Computed values

Compound	Symmetry	System	Theory	Remark	Result
La2InTe	Cmcm	-	HSE	-	net moment 0.00 μB/atom
tetragonal BeZnGe2As4	I-4	(116) surface	r²SCAN	-	surface energy 0.87 J/m2
tetragonal ZnSn2 intermetallic	I4/mcm	-	Meep, on r²SCAN	-	wire-grid extinction ratio at 365 nm 29.8 dB; wire-grid transmittance at 365 nm 87 %
rhombohedral Sc6NbO12 (scandium niobium oxide)	R-3	-	r²SCAN	the magnetic order is undecided	largest atomic moment 0.09 μB; magnetisation 0.05 T; size of the spin polarisation at Fermi level 92 %; lead of parallel spins over the best other order 2 meV per magnetic atom